Hf2ZrSnO8 [Immm]
functional: LAK
remark: doubtful: it includes the strain energy of another functional's geometry
ΔH_mix relative to HfSnO4 (Cmmm) and HfZrO4 (Cmmm): 13.58 meV per atom